We ran LDA (VWN) on TaZr₄N₄ in I4/m ((001) in-plane biaxial strain of +3%) and found that its density of states within about 0.2 eV of the Fermi level is 0.413 states/eV per atom.

We ran DFT-LDA on Nb5Ir in Cmmm (at 8 GPa) and found that its density of states within about 0.2 eV of the Fermi level is 0.586 states/eV per atom.

When La3FeSn in P4mm is calculated with GGA-PBEsol, the density of states within about 0.2 eV of the Fermi level is 0.525 states/eV per atom.

We ran r²SCAN on Ta4Mo3 in C2/m (-0.5% biaxial strain in the (001) plane) and found that its density of states within about 0.2 eV of the Fermi level is 0.690 states/eV per atom, its energy relative to the unstrained cell is 1.080 meV/atom and its mean in-plane stress, positive in tension is -1.844 GPa.

When MnNi5 in Cmmm is calculated with GGA-PBEsol, the density of states within about 0.2 eV of the Fermi level is 1.177 states/eV per atom, the spin polarisation near the Fermi level is -20.14 %, the largest spin moment on one atom is 3.071 μB, the magnetocrystalline anisotropy (positive for an easy axis) is 0.013 meV/atom, the magnetocrystalline anisotropy per volume (positive for an easy axis) is 0.191 MJ/m³ and the orbital moment of the most magnetic element is 0.012 μB.

When Pd₅YMgAsP in P4mm is calculated with r²SCAN, the density of states within about 0.2 eV of the Fermi level is 0.235 states/eV per atom.

When Ni₂Ca₂O₅ in P4/mmm ((110) in-plane biaxial strain of +3.6%) is calculated with DFT-LDA, the density of states within about 0.2 eV of the Fermi level is 0.696 states/eV per atom.

We ran DFT-LDA on In₂Pd₄Zr₃ in P3̄m1 (under 9 GPa) and found that its density of states within about 0.2 eV of the Fermi level is 0.522 states/eV per atom.